First-principles data

Ta5Co (space group P2/m) by r²SCAN => a-axis lattice constant 4.513 angstrom, b-axis lattice constant 4.496 angstrom, c 5.466 angstrom, D_calc 15.84 g/cc, mean distance to the closest neighbouring atom 2.754 angstrom, average bond length from Co to its 8 closest atoms 2.758 angstrom
ZrAuCu4 (space group F-43m) by HISS => calculated Eg 0.00 eV
PbTi4O9 (space group C2) by r²SCAN => E_form -3.00 eV per atom
Sr2AuAs (space group Fm-3m) by HSE06 => calculated Eg 0.80 eV